Computed values

* cubic Zn4SeS3 (space group P-43m), nitrogen substitutional on selenium, an ordered alloy: r²SCAN (remark: this charge state isn't settled) d_min(N–Zn), q = 0 1.98 Å, off-centre displacement of the N atom at charge 0 0.03 Å